First-principles data

When CaZnSb2 (Pnma) is calculated with hybrid DFT (HSE06), the calculated band gap is 0.00 eV.

When LaO11Ta3Ti (#5) is calculated with DFT (r2SCAN), the calculated band gap is 3.40 eV.

We ran hybrid DFT (HSE06) on Ho3Li4S8Tm (#166) (remark: 4f levels left out) and found that its calculated band gap is 2.89 eV.

We ran hybrid DFT (HSE06) on F6In2V (#14) and found that its calculated band gap is 0.93 eV.

When Br2Dy2Ge (#164) is calculated with r2SCAN+rVV10 (remark: 4f levels left out), the calculated band gap is 0.22 eV.

When 2H-copper scandium oxide (#194) is calculated with hybrid DFT (HSE06), the calculated band gap is 3.67 eV. Experimentally, CuScO2 (phase not stated) has a band gap of 3.5 eV.

When Cu2PdGe (I-4m2) is calculated with hybrid DFT (HSE06), the calculated band gap is 0.00 eV.

When Tl6At5Br (C2/m) is calculated with r2SCAN+rVV10, the calculated band gap is 1.84 eV.

We ran hybrid DFT (HSE06) on FeIrMg2O6 (#146) and found that its calculated band gap is 1.17 eV.

When CaCd2F6 (P42/mnm) is calculated with hybrid DFT (HSE06), the calculated band gap is 5.97 eV.

We ran DFT (r2SCAN) on NaO8TlW2 (#13) and found that its calculated band gap is 2.91 eV.

When BaCaZn2Ge2 (P-3m1) is calculated with DFT (r2SCAN), the calculated band gap is 0.00 eV.

When P2Sn2Sr (#164) is calculated with hybrid DFT (HSE06), the calculated band gap is 0.13 eV.

We ran hybrid DFT (HSE06) on BeBi2Cs4 (#166) and found that its calculated band gap is 1.26 eV.

When Mg5In2Ga (I4/mmm) is calculated with DFT (r2SCAN), the calculated band gap is 0.00 eV.

When Br7Cr2Cs3 (#139) is calculated with r2SCAN+U+rVV10, the calculated band gap is 0.00 eV.